DFT results

Calculations on Pd2AuIn [P4/mmm, no. 123] with HSE06 yield a N(E) within ~0.2 eV of E_F of 0.143 states/eV per atom, a G_H of 56.02 GPa, a modulus of elasticity (Hill average) of 149.1 GPa, an elastic modulus C11 of 201.3 GPa, an elastic modulus C12 of 110.2 GPa and an elastic modulus C13 of 125.7 GPa. With r2SCAN, we obtain for KLaTe2 [R3m] a lattice parameter a of 4.678 Å, a c-axis length of 25.21 Å, a calculated density of 4.518 g/cc and a mean nearest-neighbor separation of 3.328 Å. With r2SCAN+rVV10, we obtain for ZrSn3TeSe7 [Pm] a K_0 of 29 GPa. With rVV10, we obtain for W2SeSTe2 [P1] (remark: doubtful) an electron effective mass of 0.72 m_e. Calculations on Na6In2As3P [Cm] with r2SCAN yield a calculated density of 3.364 g/cc, a mean nearest-neighbor separation of 2.786 Å, a lattice parameter a of 15.62 Å, a unit-cell parameter b of 6.554 Å, a c-axis length of 6.641 Å and an angle β between the conventional lattice vectors a and c of 115.1 deg. With r2SCAN, we obtain for Sc2HfZrTi4Sb4 [Amm2, no. 38] a ΔH_f of -0.7 eV atom⁻¹. With PBEsol, we obtain for MgSc2Pd3 [P4/mmm] (+3.6% uniaxial strain along [110]) (remark: doubtful) a N(E) within ~0.2 eV of E_F of 0.511 states/eV per atom. With r2SCAN-L, we obtain for Ca3Cd [Pm-3m, no. 221] a N(E) within ~0.2 eV of E_F of 1.132 states/eV per atom. With r2SCAN, we obtain for Mg2La2Pd [I4/mmm, no. 139] a ΔH_f of -0.4 eV atom⁻¹. With PBEsol, we obtain for GaAl2N3 [P-3m1, no. 164] (-1% strain applied along the [11-20] axis) a volume of 9 Å^3/atom. Calculations on La2FeAlO6 [I4/m, no. 87] ((001) biaxial strain, ε = +3%) with HSE06 (remark: not the ground state) yield an average of the two in-plane principal stresses (tension taken as positive) of 8.292 GPa. Calculations on Ir3Ga [Cmmm, no. 65] with r2SCAN yield a N(E) within ~0.2 eV of E_F of 0.662 states/eV per atom, an average band velocity magnitude at E_F of 5.264 10⁵ m/s, a polarization-averaged intraband plasma energy of 6.825 eV and a ⟨ρλ⟩ (orientational average) of 7.379 10⁻¹⁶ Ω m². Calculations on TiPtRu2 [P4/mmm, no. 123] (keeping the TiPtNi2 lattice) with LAK yield a N(E) within ~0.2 eV of E_F of 0.890 states/eV per atom and an average band velocity magnitude at E_F of 4.637 10⁵ m/s. Calculations on CdZn3S2Se2 [Pm, no. 6] with HISS yield a minimum optical phonon frequency ω_min at the Γ point (imaginary modes negative) of 53.15 cm⁻¹. With PBEsol, we obtain for Cd4HgZnTe6 [P3m1, no. 156] an elastic modulus C33 of 76.06 GPa, an elastic modulus C44 of 12.18 GPa, a Poisson's ratio (Voigt–Reuss–Hill average) of 0.345, a longitudinal wave speed c_L in a polycrystal of 3.156 km s⁻¹, a polycrystalline transverse sound velocity of 1.535 km s⁻¹ and a Debye temperature from elastic constants of 159.8 K. With PBEsol+SOC, we obtain for NaMg2InSe3S [Cm, no. 8] (remark: doubtful: it includes the strain energy of another functional's geometry) a ΔH_f of -1.0 eV atom⁻¹.